First-principles data

When a Ga atom (bonded to 5 O; 1.99 Å from the defect) at an O vacancy with one H 3.9 Å away (charge -1; as H on metal; the missing O was bonded to 1 Ga and 3 Zn; the metals nearest to the vacant site are Ga at 1.6 Å, Zn at 1.6 Å, Ga at 2.0 Å, Ga at 3.2 Å and Ga at 3.3 Å) in amorphous 1:3:2 indium-gallium-zinc oxide is calculated with LAK on r2SCAN geometries (remark: such values missed their lab check; a learned potential made the glass; it may ionize in a larger cell; metals trap two of the electrons, and in HSE06 such forms are almost never as stable as charge +1), the NQCC C_Q for Ga-71 is -15.6 MHz. We ran HSE06 ΔSCF on r2SCAN geometries on an In atom (with a share of the trapped electrons; neighbours O at 2.14, 2.18, 2.19, 2.19 and 2.38 Å; nearest metal In at 2.79 Å; 2.05 Å from the defect) at an O vacancy (charge 0; the missing O was bonded to 4 In; nearest metals In at 2.0 Å, In at 2.1 Å, In at 2.5 Å, In at 2.7 Å and Ga at 3.4 Å) in amorphous 4:1:1 indium-gallium-zinc oxide (remark: not checked against measurements; a learned potential made the glass) and found that its In 3d core-level shift (CLS) from the mean In binding energy in the pristine film is -0.26 eV. We ran r2SCAN+rVV10 on initially unpassivated iridium (100) surface with fluorine adsorbed to an areal density of 6.8 atoms/nm² (A = 1.18 nm² per surface cell) and found that its initial mean Bader charge of surface Ir later bonded to 1 added F is -0.06 e, its mean Bader charge of surface Ir bonded to 1 added F, after modification is 0.24 e, its starting mean length of the surviving Ir–Ir back bonds at surface Ir to which 1 added F will be bonded is 2.673 Å and its average backbond length to Ir after the modification for surface Ir bound to 1 of the added F (intact backbonds only) is 2.686 Å. When gaseous AsOI (name: iodooxoarsenic) is calculated with binary-encounter-Bethe (BEB) theory on G0W0 levels//ωB97X-D3(BJ) (remark: not checked against measurements), the Maxwellian electron-impact ionization rate coefficient at Te = 2 eV is 4.1e-16 m³/s, the Maxwellian electron-impact ionization rate coefficient at Te = 3 eV is 3.1e-15 m³/s, the Maxwellian electron-impact ionization rate coefficient at Te = 5 eV is 1.8e-14 m³/s and the Maxwellian electron-impact ionization rate coefficient at Te = 10 eV is 8.5e-14 m³/s. We ran DFT (PBEsol) on the band of the Si-O stretch of OH bonded to Si (mixed with the bend of OH bonded to Si; motion of the slab's own bonds; 6 modes per cell) at the reacting site before the step Ru(chd)(CO)3 → Ru(chd)(CO)2* + CO (chd = 1,3-cyclohexadiene) on Q³ α-cristobalite SiO2(101) surface (4.9 SiOH nm⁻²) (A_cell = 1.6 nm²) (remark: not checked against measurements) and found that its infrared band strength per cell for out-of-plane polarisation is 380 km/mol. We ran optB86b-vdW on a parallel CdCl2-on-HfSe2 heterobilayer sliding from the AbC AbC to the AbC BcA configuration (stacking order: bottom → top, anions: uppercase, in-plane lattices: strained to match) (remark: not checked against measurements) and found that its a-axis lattice constant is 3.757 Å, its shift in the vacuum electrostatic potential step, Δ(V_above − V_below) is -37.9 mV and its switchable 2D sheet polarization (half the size of the change in dipole per area normal to the plane) is 0.168 pC/m. We ran DD-r2SCAN on a vacancy of Zn next to interstitial H in wurtzite ZnO in P63mc (net spin 2 μB at charge +1 and 1 μB at charge 0) and found that its configuration-coordinate difference ΔQ between the q = +1 and q = 0 equilibrium geometries is 3.12 amu^½ Å and its largest shift in atomic position between the relaxed +1 and 0 charge states is 0.22 Å. We ran HSE06 hybrid DFT on a W_{Hf} center in ordered Hf0.5Zr0.5O2 in Pc, no. 7 (polar orthorhombic phase, Hf and Zr in alternate (001) planes, charge -1, spin 3/2, about C1 symmetry, nucleus: Zr with 7 O at 2.05 to 2.29 Å, 3.42 Å from the atom with the most spin) (remark: hardly checked against measurements for such a metal; the isotropic part is numerically unsure by about 3 MHz; the isotropic part lacks core polarization) and found that its A(⁹¹Zr) principal value (smallest in magnitude) is -3.66 MHz, its intermediate-magnitude principal value of the ⁹¹Zr hyperfine tensor is -4.11 MHz and its largest-magnitude principal value of the ⁹¹Zr hyperfine tensor is -4.73 MHz.